{"compound": "tetragonal NbPd3(001)/cubic KH(100) stack", "method": "r2SCAN+rVV10", "remark": "this method failed a lab check: work of separation", "ideal work of separation [J/m²]": 1.43}
{"compound": "Zr3Cu gate electrode on SiO2", "method": "r2SCAN meta-GGA", "remark": "a learned potential made the glass", "effective workfunction Φ_eff [eV]": 3.518, "work function of the metal surface exposed by separating the interface [eV]": 3.481}